First-principles data

a Si vacancy close to the SiO2/strained Si0.75Ge0.25(110) interface (in-plane lattice constant of Si) (8.7 Å into Si0.75Ge0.25 from interface 1, local environment 3 Ge + 1 Si) was studied in HSE06 (remark: one site in one model; this method missed its lab check), where its thermodynamic transition level ε(-1/-2) relative to the valence band maximum of amorphous SiO2 equals 4.69 eV and its thermodynamic transition level (-1/-2), energy below the conduction band minimum of amorphous SiO2 equals 2.78 eV.
Within HSE06, near-interface O interstitial in the o-Hf0.5Zr0.5O2(100)/a-SiO2 stack (0.1 Å into the orthorhombic Hf0.5Zr0.5O2 from interface 1, bonded to 2 Hf + 1 Zr at charge +1, bonded to 1 Hf + 1 Si + 1 Zr at charge -2) (remark: one site in one model; a metastable level; the defect moves or rebonds away from this site; this method missed its lab check) is found to have a thermodynamic transition level ε(-1/-2) relative to the valence band maximum of amorphous SiO2 of 2.12 eV and a thermodynamic transition level (-1/-2), energy below the conduction band minimum of amorphous SiO2 of 5.35 eV.